Calculated properties

formula	symmetry	system	theory	density of states within about 0.4 eV of the Fermi level [states/eV per atom]
NbMoCr₄	F4̄3m, no. 216	molybdenum-site vanadium, 1 in every 4 substituted	BLYP	1.302
In4BiTe3	I4/mmm	neutral Te-on-Bi antisite, 32-atom cell	HISS	0.329
Pd5AuAl6	P2/m	-	GGA-PBEsol	0.290
La₂Pt₃Zn₄In	P4̄m2, no. 115	neutral zinc antisite on the platinum site (8-fold site), simulation box of 30 atoms	HSE	0.459